Computed values

At the dielectric-dependent range-separated hybrid r2SCAN level, substitutional vanadium at the Mo site with an adjacent H adatom in free-standing monolayer 2H-MoSe2 (remark: the same atoms are lower as another defect; such values missed their lab check) shows a transition level above valence band (+1/0) of 0.11 eV, a transition level below conduction band (+1/0) of 2.33 eV, a transition level relative to the vacuum level (+1/0) of -5.88 eV, a transition level above valence band (0/-1) of 1.99 eV, a transition level below conduction band (0/-1) of 0.44 eV and a transition level relative to the vacuum level (0/-1) of -3.99 eV.
At the r2SCAN with HSE06 band edges level, Cu_i in tetragonal perovskite barium titanium oxide (remark: the perfect host is probably unstable at 0 K; a lower state may be missing; less sure for a partly filled d or f shell; the host's gap is unsure) shows a transition level above valence band (+3/+2) of 1.25 eV, a transition level below conduction band (+3/+2) of 2.05 eV, a transition level above valence band (+2/+1) of 2.63 eV and a transition level below conduction band (+2/+1) of 0.68 eV.
According to DD-RSH-CAM, Ir_Zr in ferroelectric orthorhombic zirconium oxide (remark: spin-orbit coupling matters here, and is left out; less sure for a partly filled d or f shell) has a transition level above valence band (+2/+1) of 1.67 eV, a transition level below conduction band (+2/+1) of 4.79 eV, a transition level above valence band (+1/0) of 2.36 eV, a transition level below conduction band (+1/0) of 4.11 eV, a transition level above valence band (0/-1) of 3.15 eV and a transition level below conduction band (0/-1) of 3.32 eV.
At the r2SCAN level, N_Ge in diamond-cubic germanium (global-minimum configuration found for each charge state) shows a transition level above valence band (0/-1) of 0.25 eV, a pressure coefficient of the transition level's height above the valence band (0/-1) of 19 meV/GPa and a pressure coefficient of the transition level's depth below the conduction band (0/-1) of 27 meV/GPa.
According to DD-RSH-CAM, interstitial O in ZnTe (space group F-43m) (remark: a lower state may be missing; spin-orbit coupling matters here, and is left out; this method missed its lab check) has a transition level above valence band (0/-2) of 1.40 eV and a transition level below conduction band (0/-2) of 1.41 eV.
At the G₀W₀@r2SCAN + r2SCAN relaxation energies level, Ge_La in hexagonal lanthanum(III) oxide (space group #164) (remark: r2SCAN misplaces the host's 4f levels; the host's gap may be too narrow; not converged with the cell's size; not checked against measurements) shows a transition level above valence band (+1/-1) of 3.43 eV.
At the HSE06 level, the H_i-H_i associate in 4H-carborundum (global-minimum configuration found for each charge state) (remark: the pair may not be bound; not checked against measurements) shows a transition level above valence band (0/-2) of 2.81 eV, a pressure coefficient of the transition level's height above the valence band (0/-2) of 4 meV/GPa and a pressure coefficient of the transition level's depth below the conduction band (0/-2) of -1 meV/GPa.
At the PBEsol on r2SCAN geometries level, an extra Ca atom in hydrogenated amorphous silicon nitride (SiN:H) with 20% H (mean over cells' lowest sites) (remark: not checked against measurements; the glass is a bond-switching model; the guest binds to a flaw of the glass in some cells; a charge between them is left out, as it didn't stay on the guest) shows a transition level above valence band (+2/0) of 1.55 eV.
At the DD-RSH-CAM level, Na on Si's site in zinc-blende GeSi (space group F-43m) (remark: not converged with the cell's size) shows a transition level above valence band (+1/0) of 0.32 eV, a transition level below conduction band (+1/0) of 0.68 eV, a transition level above valence band (0/-2) of 0.70 eV and a transition level below conduction band (0/-2) of 0.31 eV.
At the r2SCAN level, a vacancy of In next to interstitial H in zinc-blende InP (space group F-43m) (in its lowest form at each charge) shows a transition level above valence band (-1/-2) of 0.44 eV, a pressure coefficient of the transition level's height above the valence band (-1/-2) of -22 meV/GPa and a pressure coefficient of the transition level's depth below the conduction band (-1/-2) of 108 meV/GPa.
At the DD-RSH-CAM level, Al_i in hexagonal boron nitride (remark: a lower state may be missing; this method missed its lab check) shows a transition level above valence band (+3/+1) of 2.39 eV, a transition level below conduction band (+3/+1) of 4.34 eV, a transition level above valence band (+1/0) of 4.89 eV, a transition level below conduction band (+1/0) of 1.84 eV, a transition level above valence band (0/-1) of 5.25 eV and a transition level below conduction band (0/-1) of 1.48 eV.
According to rev-vdW-DF2, Te-site Mo in free-standing 2H-MoTe2 single layer (remark: such values missed their lab check) has a transition level above valence band (+2/+1) of -0.43 eV, a transition level below conduction band (+2/+1) of 1.54 eV, a transition level relative to the vacuum level (+2/+1) of -5.51 eV, a transition level above valence band (+1/0) of 0.05 eV, a transition level below conduction band (+1/0) of 1.06 eV and a transition level relative to the vacuum level (+1/0) of -5.03 eV.
At the HSE06 level, N_i in normal spinel magnesium aluminium oxide (remark: a lower state may be missing; the host's gap may be too narrow; this method missed its lab check) shows a transition level above valence band (-1/-3) of 5.90 eV and a transition level below conduction band (-1/-3) of 1.28 eV.
At the HSE06 level, W-site Al in free-standing 2H-WS2 single layer (remark: such values missed their lab check) shows a transition level above valence band (0/-1) of 1.26 eV, a transition level below conduction band (0/-1) of 1.10 eV, a transition level relative to the vacuum level (0/-1) of -4.86 eV, a transition level above valence band (-1/-2) of 2.24 eV, a transition level below conduction band (-1/-2) of 0.12 eV and a transition level relative to the vacuum level (-1/-2) of -3.88 eV.
According to HSE06, Mg_Ga in ZnInGaO4 (IGZO) (space group #160) (remark: a lower state may be missing; a charge may not be stable; the host's gap may be too narrow; not checked against measurements) has a transition level above valence band (0/-1) of 0.57 eV and a transition level below conduction band (0/-1) of 2.47 eV.
At the DD-r2SCAN level, Br_O in m-hafnium dioxide (O site surrounded by 3 Hf atoms averaging 2.08 Å away, m_tot(q = +4) = 1 μB, m_tot(q = +3) = 0 μB) (remark: it has rearranged away from the named sites; one charge is never the lowest (negative U); the host itself traps this carrier about as well) shows a transition level above valence band (+4/+3) of 0.52 eV and a transition level below conduction band (+4/+3) of 6.06 eV.
At the DD-RSH-CAM level, Hf_Si in sinoite (disilicon dinitride oxide) (remark: spin-orbit coupling matters here, and is left out; less sure for a partly filled d or f shell; a charge may not be stable; the carriers may be the host's own; the host's gap may be too wide) shows a transition level above valence band (-2/-3) of 7.89 eV and a transition level below conduction band (-2/-3) of 0.22 eV.
According to HSE06, Cr_Al in alpha-aluminium oxide (space group #167) (remark: less sure for a partly filled d or f shell; a charge may not be stable; the carriers may be the host's own; the host's gap may be too narrow; this method missed its lab check) has a transition level above valence band (+2/+1) of 0.20 eV and a transition level below conduction band (+2/+1) of 7.91 eV.
At the PBEsol on r2SCAN geometries level, an extra Ru atom in amorphous AlN (mean over cells' lowest sites) (remark: not checked against measurements; a learned potential made the glass) shows a transition level above valence band (+2/+1) of 0.57 eV, a transition level above valence band (+1/0) of 0.82 eV and a transition level above valence band (0/-1) of 1.60 eV.
At the DD-r2SCAN level, the Ge_Si-Vac_N associate in beta-trisilicon tetranitride (N sublattice position coordinated by 3 Si atoms, mean separation 1.73 Å, total spin magnetization 0 μB (charge state +1), 1 μB (charge state 0), metastable state of the +1 defect) shows a transition level above valence band (+1/0) of 3.12 eV and a transition level below conduction band (+1/0) of 3.83 eV.
According to HSE06, Hf_i in diamond cubic elemental silicon (space group #227) (global-minimum configuration found for each charge state) (remark: the spin is unsure) has a transition level above valence band (+2/+1) of 0.34 eV, a pressure coefficient of the transition level's height above the valence band (+2/+1) of -15 meV/GPa and a pressure coefficient of the transition level's depth below the conduction band (+2/+1) of -3 meV/GPa. In the lab, Si (Fd-3m) shows a defect level above the valence band of 0.32 eV (for Hf, double donor, interstitial, activation energy).
At the HSE06 level, Re on Si's site in alpha-quartz SiO2 (space group P3221) (net spin 4 μB at charge -1 and 3 μB at charge -2, in a metastable form at charge -1) shows a transition level above valence band (-1/-2) of 6.16 eV and a transition level below conduction band (-1/-2) of 1.66 eV.
According to G₀W₀@r2SCAN + r2SCAN+rVV10 relaxation energies, Ru_Mo in 3R-molybdenum(IV) sulfide (remark: less sure for a partly filled d or f shell; not converged with the cell's size; not checked against measurements) has a transition level above valence band (+1/0) of 0.38 eV.
At the dielectric-dependent range-separated hybrid r2SCAN level, intralayer interstitial Ni in free-standing monolayer PtSe2 (1T phase) (remark: such values missed their lab check) shows a transition level above valence band (0/-1) of 1.72 eV, a transition level below conduction band (0/-1) of 0.75 eV and a transition level relative to the vacuum level (0/-1) of -4.72 eV.
At the HSE06 level, N on As's site in free-standing monolayer arsenene (buckled honeycomb) (remark: such values missed their lab check) shows a transition level above valence band (+1/0) of -0.34 eV, a transition level below conduction band (+1/0) of 2.62 eV and a transition level relative to the vacuum level (+1/0) of -6.20 eV.
At the HSE06 level, As on Dy's site in Dy2O3 (space group Ia-3) (on the 8a site with 6 O neighbours at a mean 2.28 Å) (remark: the host's gap may be too narrow; 4f levels left out) shows a transition level above valence band (+2/0) of 2.67 eV, a transition level below conduction band (+2/0) of 2.80 eV, a transition level above valence band (0/-2) of 4.50 eV and a transition level below conduction band (0/-2) of 0.98 eV.
According to dielectric-dependent range-separated hybrid r2SCAN, substitutional vanadium at the Zr site in free-standing monolayer 1T-ZrSe2 (remark: a shallow level, mostly set by the cell's size; depends on the cell's size; such values missed their lab check) has a transition level above valence band (0/-1) of 0.50 eV, a transition level below conduction band (0/-1) of 1.33 eV and a transition level relative to the vacuum level (0/-1) of -6.00 eV.
At the HSE06 level, N_O in rocksalt magnesium monoxide (global-minimum configuration found for each charge state) (remark: not checked against measurements) shows a transition level above valence band (+1/0) of 1.07 eV, a pressure coefficient of the transition level's height above the valence band (+1/0) of -8 meV/GPa and a pressure coefficient of the transition level's depth below the conduction band (+1/0) of 73 meV/GPa.
According to r2SCAN+rVV10 + SOC, O2 on S's site in free-standing monolayer 1T-PtS2 (remark: such values missed their lab check) has a transition level above valence band (+1/0) of -0.32 eV, a transition level below conduction band (+1/0) of 2.34 eV, a transition level relative to the vacuum level (+1/0) of -6.92 eV, a transition level above valence band (0/-1) of 2.27 eV, a transition level below conduction band (0/-1) of -0.26 eV and a transition level relative to the vacuum level (0/-1) of -4.33 eV.
According to dielectric-dependent range-separated hybrid r2SCAN, C_Se point defect in unsupported puckered 2D SnSe (remark: an unsure charge correction; such values missed their lab check) has a transition level above valence band (+2/0) of 0.25 eV, a transition level below conduction band (+2/0) of 1.94 eV, a transition level relative to the vacuum level (+2/0) of -4.83 eV, a transition level above valence band (0/-2) of 1.16 eV, a transition level below conduction band (0/-2) of 1.03 eV and a transition level relative to the vacuum level (0/-2) of -3.92 eV.
At the HSE06 level, W_Sn in tetragonal rutile tin(IV) oxide (total magnetic moment 0 μB for q = +2 and 1 μB for q = +1) shows a transition level above valence band (+2/+1) of 2.03 eV and a transition level below conduction band (+2/+1) of 0.83 eV.
At the G₀W₀@r2SCAN + r2SCAN relaxation energies level, Li_Ge in GeSi3 (space group #115) (chemically ordered alloy) (remark: a charge may not be stable; not converged with the cell's size; not checked against measurements) shows a transition level above valence band (-1/-2) of 0.86 eV.